When a (101) film of Mg3AuAg2 (about 9 Å thick ({310} on the underlying cubic axes)) is calculated with DFT-PBEsol, the work function is 3.72 eV. When a (100)-oriented surface of IrB2 (iridium boride) (Pmmn) (6.3 Å film) is calculated with TM, the work function is 5.09 eV.